formula, symmetry, method, remark, formation energy [eV/atom], measured
vanadium boride V3B4, "Immm, #71", RPA@r2SCAN, -, -0.80, formation enthalpy -486.6 kJ/mol (298 K)
intermetallic Sr5CaAg4Zn2, "C2/m, #12", BEEF-vdW, doubtful: it includes the strain energy of another functional's geometry, -0.27, -
strontium ruthenium thallium oxide Sr2RuTlO6, "Fm-3m, #225", HSE06, not the ground state, -1.66, -
Cs2PdClBr3, "Amm2, #38", r2SCAN+SOC, -, -1.54, -
YRh4CuGa2, P4/mmm, r2SCAN+SOC, -, -0.63, -
Mn2Co2HfZrSi4, "C222, #21", PET-OMat-S (machine-learned potential), -, -0.64, -
Cd5S3Te2, C2, PBEsol+D3(BJ), doubtful: it includes the strain energy of another functional's geometry, -0.48, -
gallium aluminum arsenide GaAl4As5, "I-4m2, #119", PET-OMAD-S (machine-learned potential), -, -0.41, -